Computed values

PBE+U gives Ba2SrHf2TiO9 in #65 (remark: doubtful: it includes the strain energy of another functional's geometry) a ΔE_mix vs. Cmmm Ba2SrTi3O9 and Cmmm Ba2SrHf3O9 of 1.308 meV/atom.